DFT results

formula	space group	case	theory	remark	result
(10-11)-oriented Zr6Mn7 surface	R-3m	slab thickness = 8.4 Å	HSE	doubtful: the cells may be in different spin or electronic states, so their differences needn't come from the stated change	D(E) averaged from about 0.2 eV below to about 0.2 eV above E_F 0.694 states/eV per atom
ordered NiGa0.8Al0.2	P4/mmm	-	GGA-PBEsol	-	D(E) averaged from about 0.2 eV below to about 0.2 eV above E_F 0.410 states/eV per atom
(10-10)-oriented FeAl6Si2 surface	P-62m	slab thickness = 5.8 Å	PBEsol+SOC	-	D(E) averaged from about 0.2 eV below to about 0.2 eV above E_F 0.497 states/eV per atom; highest spin magnetic moment among all atomic sites 0.510 μB; maximum on-site orbital magnetic moment (absolute value) 0.017 μB
RhCu4Al5	-	film with its surfaces parallel to the (110) planes, slab thickness ca. 9 Å, Miller indices {310} in the underlying cubic lattice, Ag substitution at the outermost Cu positions	AM05	-	D(E) averaged from about 0.2 eV below to about 0.2 eV above E_F 0.342 states/eV per atom
Y3NiIn5	P-62m	-	HSEsol	-	D(E) averaged from about 0.2 eV below to about 0.2 eV above E_F 0.255 states/eV per atom
Pd4Au3In2	C2/m	-	r²SCAN+rVV10	-	D(E) averaged from about 0.2 eV below to about 0.2 eV above E_F 0.301 states/eV per atom
(101)-oriented Hf4CoAg surface	P4/mmm	slab thickness = 9.1 Å	r²SCAN	-	D(E) averaged from about 0.2 eV below to about 0.2 eV above E_F 0.849 states/eV per atom; spin polarization P close to the Fermi level 3.11 %
(100)-oriented SrNiAgGe surface	P4/nmm	slab thickness = 5.9 Å	LDA	-	D(E) averaged from about 0.2 eV below to about 0.2 eV above E_F 0.352 states/eV per atom
CoPdSn2	P-3m1	(10-10) surface, 13.6 Å film	r²SCAN	-	D(E) averaged from about 0.2 eV below to about 0.2 eV above E_F 0.515 states/eV per atom
(110)-oriented HfTa2Mn3 surface	P4/mmm	slab thickness = 6.5 Å	r²SCAN	-	D(E) averaged from about 0.2 eV below to about 0.2 eV above E_F 0.677 states/eV per atom; spin polarization P close to the Fermi level -20.83 %; highest spin magnetic moment among all atomic sites 2.873 μB
(100)-oriented Ru2CoAl3 surface	P4/nmm	slab thickness = 10.4 Å	LDA	-	D(E) averaged from about 0.2 eV below to about 0.2 eV above E_F 0.863 states/eV per atom
(100)-oriented Sc4SiTe3 surface	I4/mmm	slab thickness = 14.2 Å	HSE	-	D(E) averaged from about 0.2 eV below to about 0.2 eV above E_F 0.481 states/eV per atom